Simulation summary

Q: What does PET-MAD-S 1.6 (machine-learned potential) give for cubic Al6GaBN8 (space group F-43m)?
A: The lowest optical phonon at the zone centre (negative if imaginary) is 194.1 cm⁻¹, the mean lattice thermal conductivity at 300 K is 38.94 W/(m K) and the mean lattice thermal conductivity at 300 K with a single isotope of each element is 39.83 W/(m K).

Task: estimate the r²SCAN+D3(BJ)-ATM result for orthorhombic Pd2MgCa2 (space group Immm) (+1.6% equibiaxial strain in (001)).
Answer: volume 22.7 Å³ per atom

Task: estimate the HSE06 hybrid DFT result for monoclinic SnInAg10 (space group C2/m) (under biaxial strain of +3% in the (001) plane, other dimensions fixed).
Answer: calculated band gap 0.00 eV

Q: What does PET-OMat-S (machine-learned potential) give for rhombohedral AuLuTe2 (space group R-3m) (remark: without LO-TO splitting)?
A: The top optical phonon is 194 cm⁻¹.